Computed values

Crystal  Space group  measured  Method  Formation energy [eV per atom]
InLaSbN  #160  -  r2SCAN  -0.9
Na3H5Se4O16  #2  -  r2SCAN  -1.1
Zr13N15  #12  -  r2SCAN  -1.9
CdCa3O4  #12  -  r2SCAN  -2.7
AlSr3NaAs2Se2  #10  -  r2SCAN+rVV10  -1.6
RhLaSe3  #62  -  r2SCAN  -1.4
InBiO3  #147  -  vdW-DF3-opt2  -1.5
NiPS3  #12  -  r2SCAN+rVV10  -0.4
quartz-type GeO2  -  formation enthalpy -552.3 kJ/mol (hexagonal, 298 K)  r2SCAN+U+rVV10  -1.8
Sr2Li4SbTe2Br  #156  -  r2SCAN+rVV10  -1.3
Nb15CuBa10K4O50  #10  -  r2SCAN  -3.0
SnThCsP3  #63  -  r2SCAN  -0.8
ordered Ge0.75Si0.25  #115  -  r2SCAN  0.0
Cd3Zr2  #139  -  r2SCAN  -0.1
Sc3Si2S  #59  -  r2SCAN  -1.3
In3Cu3Pd4Ni2  #2  -  r2SCAN  -0.3
Ni7Hf  #225  -  r2SCAN  -0.1
Cu(HSO4)2  P21/c  -  r2SCAN+U  -1.3
Rh6Na11RbF36  #143  -  r2SCAN  -2.4
Pt24Mn7K  #221  -  r2SCAN  -0.4
U2CN2  #164  -  r2SCAN  -1.1
NaU2N3  P63/mmc  -  r2SCAN  -1.3
Zr2Sc5N9  #123  -  r2SCAN  -1.8
ordered Rb0.5Na0.25Li0.25CaI3  #12  -  r2SCAN+rVV10  -1.7
Hf5CO8  #164  -  r2SCAN  -3.3
Ni10Al7Bi  I4/mmm  -  r2SCAN  -0.5
AlSi3C3N  #156  -  HSE06  -0.6
Ti2Co2Au2Al  I4/mmm  -  r2SCAN  -0.4
Ga3CuSe5  #21  -  r2SCAN+rVV10  -0.5
PaSc2CsS4  #166  -  PBEsol  -1.8
AlAgTi  #10  -  r2SCAN  -0.2
Ni7Nb2  #12  -  r2SCAN  -0.2